First-principles data

DFT-PBEsol predicts that Hf2NbAl [Cmcm] has an electronic DOS in a window of about ±0.2 eV centered on the Fermi energy of 0.795 states/eV per atom, a G$_{VRH}$ of 51.20 GPa, an E$_{VRH}$ of 135.7 GPa, a Poisson's ratio ν$_H$ in the Hill approximation of 0.325, a longitudinal wave velocity of the polycrystalline aggregate of 4.332 km/s and a transverse elastic wave velocity in the polycrystal of 2.205 km/s.

SevenNet-0 (machine-learned potential) predicts that BaCaMg$_2$Bi$_4$ [Imma, #74] has a bulk modulus B of 25 GPa.

DFT-r2SCAN predicts that a neutral Cu vacancy (site 3 of 5) in AgCu9 [Cmmm] (50-atom cell, Cu-rich) has a defect formation energy of 1.0 eV.

SevenNet-0 (machine-learned potential) predicts that AgSbH$_6$ [Fm$\bar{3}$m, #225] has an E$_{form}$ of 0.3 eV atom⁻¹.

vdW-DF gives Zr substituting for Ti in TiNbCo4Al2 [P-4m2] (1 in 4) (remark: doubtful: it includes the strain energy of another functional's geometry) a substitution energy E$_{sub}$ of 0.4 eV.

rVV10 gives an atomically thin sheet of phosphonium bromide [P4/nmm, #129] (3 layers) (remark: doubtful) a reciprocal of the direction-averaged inverse hole effective mass of 2.942 mₑ.

DFT-r2SCAN gives the (10$\bar{1}$1) surface of La$_2$AuAl$_6$Ge$_4$ [R$\bar{3}$m, #166] (7.3 Å film) a γ$_{surf}$ of 1.1 J m-2.

DFT-r2SCAN gives CaCo$_4$In$_6$ [I$\bar{4}$2m, #121] an atomic volume of 20 Å3/atom.

DFT-r2SCAN gives Ga at the Au position (Ga$_{Au}$) in TaRuAu [I4mm, #107] (1 in 9) a substitution energy E$_{sub}$ of -0.6 eV.

DFT (LDA) predicts that an atomically thin sheet of zirconium diselenide [P6$_3$mc, #186] (1 layer) (remark: doubtful: the gap is so narrow that the bands may be inverted) has a m$_e$* of 0.32 mₑ.

DFT-PBEsol predicts that Ca$_6$AuAg [I4/mmm, #139] has an atomic volume of 32 Å3/atom.

vdW-DF-cx gives a neutral Ti-on-Te antisite in Hf3TiSe6Te2 [P2/m] (24-atom cell, from the pure elements) (remark: doubtful: it includes the strain energy of another functional's geometry) a defect formation energy of 2.9 eV.

DFT-HSE06 gives a neutral interstitial H atom (H$_{i}$) in BaAu$_2$O$_2$ [I4$_1$/amd, #141] (30-atom cell) a maximum host-atom displacement Δr$_{max}$ of 0.870 angstrom.

DFT-PBEsol predicts that the (001) surface of BaSnS3 [Pnma] (21.8 Å film) has an electron affinity (EA) of 4.0 eV.

TASK predicts that the (010) surface of lithium peroxide [Pnma, #62] (9.8 Å film) has an electron affinity (EA) of 1.3 eV.

DFT-HSE06 predicts that a neutral N vacancy (next to 2 Al, 1 Ga and 1 In) in In3GaAl4N8 [P-4] (32-atom cell) has a calculated largest spacing between adjacent energy levels near the Fermi level of 2.326 eV and a calculated energy separation between the highest filled and lowest empty states of 0.000 eV.